First-principles data

Mo(CO) adsorbed on N-precovered Mo(110) with 10.7 N atoms per nm², 1.12 nm² surface supercell
functional: rev-vdW-DF2
remark: the surface itself rearranges; the layer has a lower arrangement that the search missed
net charge of the adsorbed species by Bader analysis: 1.22 e
work function change upon adsorption, ΔΦ: -0.35 eV
highest adsorbate normal-mode frequency (harmonic approximation): 2002 1/cm

amorphous InGaZnO4, Zn atom (neighbours O at 1.97, 2.05, 2.12 and 2.15 Å; H at 1.70 Å; nearest metal Ga at 2.87 Å; 1.7 Å from the defect) at interstitial H (charge -1; as H on metal; nearest metals Zn at 1.7 Å, Ga at 1.9 Å, In at 3.0 Å, In at 3.3 Å and Zn at 3.4 Å)
functional: HSE06 ΔSCF on r²SCAN geometries
remark: not checked against measurements; a learned potential made the glass; usually not the lowest form at this charge; without the cell's charged background, about 0.2 eV higher per unit of positive charge
Zn 2p core-level shift (CLS) from the mean Zn binding energy in the pristine film: -0.39 eV

Ni(PF₃)₄(g) + 2 SiH₃N(CH₃)₂(g) → NiSi₂(s) + 4 PF₃(g) + 2 CH₃NCH₂(g) + 4 H₂(g)
functional: RPBE//rev-vdW-DF2
remark: this method missed its lab check, putting depositions too far uphill
ΔE_rxn (electronic): 2.87 eV
Gibbs reaction energy at 200 °C, all gases at 1 bar each: -2.37 eV
Gibbs reaction energy at 300 °C, all gases at 1 bar each: -3.31 eV
Gibbs reaction energy at 400 °C, all gases at 1 bar each: -4.25 eV

a-In–Ga–Zn–O with cation ratio In:Ga:Zn = 2:1:2, O atom (bonded to 1 In and 3 Zn at 1.91 to 2.14 Å), defect-free, melt-quenched sample 1
functional: r²SCAN with semicore states
remark: such values missed their lab check; a learned potential made the glass
oxygen-17 quadrupolar coupling C_Q: 1.66 MHz

one Zr atom on free-standing pristine monolayer 1H-MoTe2
functional: RPBE on r²SCAN+rVV10 geometries
remark: not checked against measurements; the top is a crossing of two electronic states; a trap on the path costs more to leave; assumes that the spin changes freely
penetration barrier through the sheet from the landing site: 0.47 eV

gas-phase dissociation Ni(MeCp)(allyl) → Ni(MeCp) + allyl
functional: r²SCAN-D4//ωB97X-D3(BJ)
remark: not checked against measurements
bond dissociation energy (BDE) at 0 K: 3.57 eV

elementary step SiCl(CH₃)₂* + * → SiClCH₃* + CH₃* on Co(0001)
functional: r²SCAN+rVV10//rev-vdW-DF2
remark: the same calculation in rev-vdW-DF2 missed its lab check
E_a from the adsorbed reactant: 0.53 eV

reaction Ir(acac)(CO)2(g) + 19/4 O2(g) → Ir(s) + 3 CO2(g) + 4 CO(g) + 7/2 H2O(g), acac: acetylacetonate
functional: rev-vdW-DF2
remark: this method missed its lab check, putting depositions too far uphill
ΔE_rxn (electronic): -15.82 eV
Gibbs reaction energy at 200 °C, all gases at 1 bar each: -19.28 eV
Gibbs reaction energy at 300 °C, all gases at 1 bar each: -19.96 eV
Gibbs reaction energy at 400 °C, all gases at 1 bar each: -20.63 eV

the reaction CH3CH2OH* + N(CH3)2* → HN(CH3)2* + CH3CH2O* on W(110)
functional: rev-vdW-DF2
remark: not checked against measurements
energy of reaction with all species adsorbed separately: -0.79 eV

a-In–Ga–Zn–O with cation ratio In:Ga:Zn = 2:2:1, Ga atom (bonded to 4 O at 1.82 to 2.00 Å), defect-free, melt-quenched sample 5
functional: r²SCAN
remark: such values missed their lab check; a learned potential made the glass
quadrupole interaction constant C_Q of the ⁷¹Ga nucleus: 25.2 MHz
quadrupolar asymmetry parameter η_Q: 0.61

gas-phase ion-pair formation e⁻ + SiCpCl → SiCp⁺ + Cl⁻ + e⁻
functional: r²SCAN-D4//ωB97X-D3(BJ)
remark: not checked against measurements
thermochemical threshold at 0 K: 6.00 eV

interstitial N₂ in amorphous InGaZnO_x (In:Ga:Zn = 1:1:4), E_F at the CBM, relative to N₂ gas
functional: HSE
remark: a learned potential made the glass; not checked against measurements; without dispersion
standard deviation σ of ΔE_f(q = 0) over sites adjoining voids: 0.36 eV